We ran DFT-HSE06 on regular homopolar Ge-Ge bond near the GeO2/Ge(001) interface (1.1 Å into the Ge from interface 1, total charge 0, reaction: among the atoms of Ge-Ge + NH3, a step that breaks Ge-Ge, Ge-Ge, Ge-N and N-H and forms Ge-H, Ge-N and Ge-H) (remark: one path at one site in one model; a more direct path may be much lower; not checked against measurements) and found that its transition-state energy relative to the isolated neutral site and gas-phase NH3 is 3.30 eV.
We ran ωB97M(2)//PBE0-D3(BJ) on the gas-phase reaction SiF3(O2CH) → SiHF3 + CO2 (remark: not checked against measurements) and found that its one-step enthalpy of the transition state relative to the reactants at 298 K is 234.6 kJ/mol.